Task: estimate the DFT-r2SCAN result for a Ga atom (bonded to 4 O; 2.42 Å from the defect) at interstitial H (charge -1; as a hydroxyl; nearest metals Ga at 2.4 Å, In at 2.6 Å, Ga at 2.7 Å, Zn at 2.8 Å and In at 3.3 Å) in amorphous-phase InGaZnO4 (remark: such values missed their lab check; a learned potential made the glass; it may ionize in a larger cell; metals trap two of the electrons, and in HSE06 such forms are almost never as stable as charge +1).
Answer: NQCC C_Q for Ga-71 -19.7 MHz and quadrupolar asymmetry 0.45